DFT results

crystal, symmetry, method, G-modulus [GPa], modulus of elasticity [GPa]
Fe3Li5O10Ti2, P-1, r2SCAN+U, 67, 168
Cu5K2Te5, Cmcm, r2SCAN+rVV10, 14, 38
Nd3Ni3Bi4, I-43d, r²SCAN, 30, 79
O3SbSm3, C2/m, r²SCAN, 44, 115
AsFe4Ni15, C2/m, r²SCAN, 98, 255
AgAsS2, R-3, r2SCAN+rVV10, 16, 41
B2C6Ca, Amm2, r²SCAN, 85, 212
Mn3O12Si3V2 garnet, -, r2SCAN+U, 63, 167